Simulation summary

[HSE06 ΔSCF on r2SCAN geometries] 4H-CSi (P63mc), F–N complex (F_C–N_C), 4H polytype, charge 0, on the C site with 4 Si at 1.89 Å and the C site with 4 Si at 1.88 to 1.90 Å, atom: N with 3 Si at 1.74 to 1.80 Å and 1 F at 2.25 Å, part of the defect (remark: such values missed their lab check): N 1s core-level binding energy shift relative to substitutional N on the C site in charge state +1 = -2.30 eV
[r2SCAN+rVV10//rev-vdW-DF2] breakdown of CH3C(C)C already adsorbed on iridium (111) into CH3CC* and adsorbed C (remark: the same calculation in rev-vdW-DF2 missed its lab check): activation energy (Ea) relative to the adsorbed reactant state = 1.11 eV
[LAK on r2SCAN geometries] amorphous In-Ga-Zn oxide (In:Ga:Zn = 1:3:2), O atom (bonded to 3 Ga; to 2 Ga and 1 Zn without the defect; 1.64 Å from the defect) at an O vacancy (charge +2; the missing O was bonded to 3 Ga; nearest metals Ga at 1.7 Å, Ga at 1.9 Å, Zn at 3.1 Å, Zn at 3.3 Å and Ga at 3.4 Å) (remark: such values missed their lab check; a learned potential made the glass; includes a lasting rearrangement of the glass): C_Q(¹⁷O) = 5.74 MHz
[HSE06] 1T-HfS2 (P-3m1), Sn substituting for S (Sn_S) (remark: not converged with the cell's size): (4+/2+) CTL above the VBM = 1.35 eV, (4+/2+) CTL below the CBM = 0.49 eV
[PBEsol ΔSCF on r2SCAN+rVV10 geometries] pristine Co(0001), surface Co atom (bonded to 9 Co, and to S of the adsorbate; level with the adsorbate-free surface's top heavy atom) beside reacted MeSO3H (split into CH3O2S (on Co) and OH (on Co)), adsorbed at an areal density of 1.19/nm² (remark: its lab check passed, but had no case like this; its calibration, in a metal, may not carry over; other products may be lower; about the mean of a spin-split line): Co 2p3/2 core-level binding energy (CLBE, Fermi-level reference, aligned to one measured peak) = 778.28 eV
[r2SCAN] orthorhombic CMo2 (Pbcn), Ru interstitial migration, setting with a shortest and b longest (remark: not checked against measurements; a lower, disordered structure isn't counted): activation energy for migration in the [001] direction = 0.73 eV, activation energy for migration in three dimensions = 1.32 eV, formation energy of the highest transition state for Ru migration, referenced to bulk Ru = 6.03 eV
[r2SCAN+rVV10] polar o-Hf0.5Zr0.5O2 with 6.25% of the cations replaced by Sc and 1.56% of the O sites left vacant as compensation, 0% biaxially strained (001) film, disorder represented by a single Hf15Zr15Sc2O63 SQS, concerted polarization flip along the tetragonal pathway: V/N_cation at the transition state = 33.51 Å^3, computed energy band gap (at the transition state) = 4.35 eV
[PBE0-D3(BJ)] gas-phase reaction In(OtBu)3 + H2S → In(OtBu)2(SH) + tBuOH: size of the imaginary frequency along the reaction coordinate at the transition state = 168 cm^-1, interatomic distance between sulfur and hydrogen in the transition state, for the bond that breaks = 1.433 Å, interatomic distance between indium and oxygen in the transition state, for the bond that breaks = 2.064 Å, r‡(O···H), forming = 1.605 Å, r‡(In···S), forming = 2.697 Å
[PBEsol ΔSCF on r2SCAN+rVV10 geometries] α-cristobalite SiO2(101) with 4.9 single silanols per nm², O atom (in a molecule with no bond to the surface; bonded to C; accepting 2 H bonds from O) of intact adsorbed acetic acid, coverage 0.61 per nm² (remark: its lab check passed, but had no case like this): binding energy Eb of the oxygen 1s level with respect to the vacuum level of the surface without adsorbates (calibrated to one measured line) = 538.35 eV, O 1s BE shift from the substrate signal = 0.41 eV
[PBEsol] D8m Si3W5 (remark: not checked against measurements): ballistic-limit conductance per cross-sectional area, current crossing the (001) plane = 0.444 ×10¹⁵ S/m², ballistic-limit conductance per cross-sectional area, current crossing the (100) plane = 0.515 ×10¹⁵ S/m², ballistic-limit conductance per cross-sectional area, current crossing the (110) plane = 0.492 ×10¹⁵ S/m², ballistic-limit conductance per cross-sectional area, current crossing the (101) plane = 0.474 ×10¹⁵ S/m², ballistic-limit conductance per cross-sectional area, current crossing the (111) plane = 0.482 ×10¹⁵ S/m², mean ballistic G/A, averaged over all planes = 0.495 ×10¹⁵ S/m²
[ωB97M-V/SMD//B3LYP-D4 with no outer waters] [Au(C3H4N2)(H2O)3]³⁺(aq), square planar, singlet, ligand bound by 1 ring N, protonated at ring N; ligand, in any protonation state: pyrazole: Wiberg bond index (WBI) for Au–N(ligand ring) = 0.53, min. Au–O(aqua) Wiberg bond order (WBO) = 0.33, largest Au–O(water) Wiberg bond index = 0.41
[ωB97M-V/SMD//B3LYP-D4] H3O⁺-assisted cleavage of the Ga–O bond by HF in water for the Ga(OH)F(H2O)-OGa(OH)2(H2O) cluster model of Ga2O3, with 3 extra waters treated explicitly, 1 mol L⁻¹ preassembled etchant, metal first coordinates the incoming group (remark: this method missed its lab check; the metal has fewer neighbors than in many solids, so may react far more easily than its film; the metal may hold too few waters; ωB97M-V's barriers on metals are below measured ones; forms with a further bridge, which can be much lower, were left out): ΔG‡(25 °C, largest rise from reactants or any earlier minimum) = 47.1 kJ/mol, log10 of the Eyring rate constant per bond (s⁻¹) at 25 °C and 1 M preassociated etchant = 4.5
[LAK with a full core hole on r2SCAN geometries] amorphous 4:2:3 indium-gallium-zinc oxide, O atom (neighbours Ga at 1.82 Å (which has 4 O), In at 2.06 Å (5 O), In at 2.15 Å (5 O)), quenched structure 4, no defects, broadening of 1 eV, energy axis shifted so the ZnO peak matches experiment (remark: such values missed their lab check; a learned potential made the glass): energy of the 5th of 5 peaks in the oxygen K-edge X-ray absorption spectrum = 547.1 eV
[PBE0-D3(BJ)//ωB97X-D3(BJ)] gas-phase abstraction pathway from MoOCl3 + H to MoOCl2 + HCl (remark: the same calculation in ωB97M-V missed its lab check on activation energies): ΔH‡ (298 K, triplet path, vs. separated reactants) = 6.9 kJ/mol
[B2GP-PLYP-D3(BJ)//ωB97X-D3(BJ)] the gas-phase dissociation ZnH(SH) → Zn(SH) + H (remark: not checked against measurements): dissociation energy at 0 K = 3.23 eV
[ωB97M-V without VV10//ωB97X-D3(BJ)] gaseous Mg(CF3)2, name: bis(trifluoromethyl)magnesium (remark: not checked against measurements): isotropic static electronic polarizability = 8.16 Å^3